* bare Ru(0001) slab, reaction Hf(NMe2)4 → C8H23HfN4* + H* (by C-H scission; Hf(NMe2)4 = tetrakis(dimethylamido)hafnium) at a full inhibitor layer of chlorotrimethylsilane (bound by SiMe3Cl → SiC3H8Cl* + ½ H2; 1.9 per nm²), less one molecule per cell,, A = 1.57 nm², P = 10 Pa: transition-state theory on r²SCAN+rVV10 (remark: not checked against measurements; the inhibitors move aside, over an unknown barrier; the reference layer relaxed to a lower form; with estimated vibrations) Arrhenius activation energy of the reaction from the adsorbed state (250 °C) 0.29 eV, log10 of the prefactor of the reaction from the adsorbed state in s⁻¹ (250 °C) 13.1, log10 of the rate constant of the reaction from the adsorbed state in s⁻¹ (250 °C) 10.3, log10 of the reverse rate constant in s⁻¹ (250 °C) 5.4, log10 of the reaction probability per collision (250 °C) 0.0